Simulation summary

an isolated pair of neutral Co and Ag atoms, lowest electronic state found, spin-unrestricted / scalar-relativistic MP2 (remark: unlike r2SCAN's) / net number of unpaired spins (1 Å apart): 2 / net number of unpaired spins (1.4 Å apart): 0.00
an isolated pair of neutral Cl and Mo atoms, lowest electronic state found, spin-unrestricted / scalar-relativistic r2SCAN / net number of unpaired spins (0.25 Å apart): 3 / net number of unpaired spins (0.3 Å apart): 3 / net number of unpaired spins (0.35 Å apart): 3 / net number of unpaired spins (0.4 Å apart): 3 / net number of unpaired spins (0.45 Å apart): 3 / net number of unpaired spins (0.5 Å apart): 3
isolated neutral F–Rh diatomic system, lowest electronic state found, spin-unrestricted / scalar-relativistic r2SCAN / net number of unpaired spins (0.2 Å apart): 2 / net number of unpaired spins (0.25 Å apart): 2 / net number of unpaired spins (0.3 Å apart): 2 / net number of unpaired spins (0.35 Å apart): 2 / net number of unpaired spins (0.4 Å apart): 2 / net number of unpaired spins (0.45 Å apart): 2
isolated neutral Ne–Mg diatomic system, lowest electronic state found, spin-unrestricted / scalar-relativistic Hartree-Fock (remark: unlike r2SCAN's) / net number of unpaired spins (0.1 Å apart): 4
isolated neutral Lu–Os diatomic system, lowest electronic state found, spin-unrestricted / scalar-relativistic LDA (remark: unlike r2SCAN's) / net number of unpaired spins (0.45 Å apart): 3 / net number of unpaired spins (0.5 Å apart): 3
free, non-ionized vanadium atom, lowest spin-unrestricted state found / scalar-relativistic CCSD(T) / net number of unpaired spins: 3
an isolated pair of neutral Ga and Bi atoms, lowest electronic state found, spin-unrestricted / scalar-relativistic r2SCAN / net number of unpaired spins (1.1 Å apart): 0.00 / net number of unpaired spins (1.2 Å apart): 0.00 / net number of unpaired spins (1.3 Å apart): 0.00 / net number of unpaired spins (1.4 Å apart): 0.00 / net number of unpaired spins (1.5 Å apart): 0.00 / net number of unpaired spins (1.6 Å apart): 0.00
isolated neutral Pd–Sb diatomic system, lowest electronic state found, spin-unrestricted / scalar-relativistic r2SCAN / net number of unpaired spins (1 Å apart): 1 / net number of unpaired spins (1.1 Å apart): 1 / net number of unpaired spins (1.2 Å apart): 3 / net number of unpaired spins (1.3 Å apart): 3 / net number of unpaired spins (1.4 Å apart): 3 / net number of unpaired spins (1.5 Å apart): 3
isolated neutral Zn–Re diatomic system, lowest electronic state found, spin-unrestricted / scalar-relativistic MP2 (remark: unlike r2SCAN's) / net number of unpaired spins (1.8 Å apart): 5
isolated neutral Br–Bi diatomic system, lowest electronic state found, spin-unrestricted / scalar-relativistic r2SCAN / net number of unpaired spins (1.4 Å apart): 2 / net number of unpaired spins (1.5 Å apart): 2 / net number of unpaired spins (1.6 Å apart): 2 / net number of unpaired spins (1.8 Å apart): 2 / net number of unpaired spins (2 Å apart): 2 / net number of unpaired spins (2.2 Å apart): 2
an isolated pair of neutral Kr and Zr atoms, lowest electronic state found, spin-unrestricted / scalar-relativistic MP2 (remark: unlike r2SCAN's) / net number of unpaired spins (2.6 Å apart): 2 / net number of unpaired spins (2.8 Å apart): 2 / net number of unpaired spins (3 Å apart): 2
an isolated pair of neutral As and W atoms, lowest electronic state found, spin-unrestricted / scalar-relativistic r2SCAN / net number of unpaired spins (0.35 Å apart): 1 / net number of unpaired spins (0.4 Å apart): 1 / net number of unpaired spins (0.45 Å apart): 1 / net number of unpaired spins (0.5 Å apart): 1 / net number of unpaired spins (0.6 Å apart): 1 / net number of unpaired spins (0.7 Å apart): 1
an isolated pair of neutral Mg and Sn atoms, lowest electronic state found, spin-unrestricted / scalar-relativistic CCSD(T) (remark: unlike r2SCAN's) / net number of unpaired spins (0.9 Å apart): 0.00
isolated neutral Co–Sb diatomic system, lowest electronic state found, spin-unrestricted / scalar-relativistic r2SCAN / net number of unpaired spins (0.3 Å apart): 0.00 / net number of unpaired spins (0.35 Å apart): 2 / net number of unpaired spins (0.4 Å apart): 0.00 / net number of unpaired spins (0.45 Å apart): 2 / net number of unpaired spins (0.5 Å apart): 2 / net number of unpaired spins (0.6 Å apart): 2
isolated neutral Na–Y diatomic system, lowest electronic state found, spin-unrestricted / scalar-relativistic r2SCAN / net number of unpaired spins (0.2 Å apart): 0.00 / net number of unpaired spins (0.25 Å apart): 0.00 / net number of unpaired spins (0.3 Å apart): 0.00 / net number of unpaired spins (0.35 Å apart): 0.00 / net number of unpaired spins (0.4 Å apart): 0.00 / net number of unpaired spins (0.45 Å apart): 0.00
an isolated pair of neutral Ar and Ta atoms, lowest electronic state found, spin-unrestricted / scalar-relativistic CCSD(T) (remark: unlike r2SCAN's) / net number of unpaired spins (2.2 Å apart): 3
isolated neutral Al–I diatomic system, lowest electronic state found, spin-unrestricted / scalar-relativistic LDA (remark: unlike r2SCAN's) / net number of unpaired spins (0.4 Å apart): 0.00
an isolated pair of neutral N and La atoms, lowest electronic state found, spin-unrestricted / scalar-relativistic CCSD(T) (remark: unlike r2SCAN's) / net number of unpaired spins (0.8 Å apart): 0.00
an isolated pair of neutral Cd and Ba atoms, lowest electronic state found, spin-unrestricted / scalar-relativistic CCSD(T) (remark: unlike r2SCAN's) / net number of unpaired spins (2.8 Å apart): 0.00 / net number of unpaired spins (3 Å apart): 0.00
an isolated pair of neutral Si and Mo atoms, lowest electronic state found, spin-unrestricted / scalar-relativistic r2SCAN / net number of unpaired spins (1.1 Å apart): 2 / net number of unpaired spins (1.2 Å apart): 2 / net number of unpaired spins (1.3 Å apart): 4 / net number of unpaired spins (1.4 Å apart): 4 / net number of unpaired spins (1.5 Å apart): 4 / net number of unpaired spins (1.6 Å apart): 4
an isolated pair of neutral S and Cl atoms, lowest electronic state found, spin-unrestricted / scalar-relativistic r2SCAN / net number of unpaired spins (0.45 Å apart): 1 / net number of unpaired spins (0.5 Å apart): 1 / net number of unpaired spins (0.6 Å apart): 1 / net number of unpaired spins (0.7 Å apart): 3 / net number of unpaired spins (0.8 Å apart): 3 / net number of unpaired spins (0.9 Å apart): 1
isolated neutral Sc–I diatomic system, lowest electronic state found, spin-unrestricted / scalar-relativistic r2SCAN / net number of unpaired spins (0.25 Å apart): 2 / net number of unpaired spins (0.4 Å apart): 2 / net number of unpaired spins (0.5 Å apart): 0.00 / net number of unpaired spins (0.6 Å apart): 0.00 / net number of unpaired spins (0.7 Å apart): 0.00 / net number of unpaired spins (0.8 Å apart): 0.00
an isolated pair of neutral Sc and Ta atoms, lowest electronic state found, spin-unrestricted / scalar-relativistic MP2 (remark: less sure, as one determinant describes the pair poorly; unlike r2SCAN's) / net number of unpaired spins (2 Å apart): 0.00
isolated neutral Kr–Cd diatomic system, lowest electronic state found, spin-unrestricted / scalar-relativistic r2SCAN / net number of unpaired spins (2.2 Å apart): 0.00 / net number of unpaired spins (2.4 Å apart): 0.00 / net number of unpaired spins (2.6 Å apart): 0.00 / net number of unpaired spins (2.8 Å apart): 0.00 / net number of unpaired spins (3 Å apart): 0.00 / net number of unpaired spins (3.25 Å apart): 0.00